First-principles data

Compound & Space group & Theory & Computed bandgap energy [eV] \\
\hline
HfSnSe$_{4}$ & I-4 & PBE0@PBE & 2.5 \\
LiBeP & P4/nmm & HSE06@PBE & 1.9 \\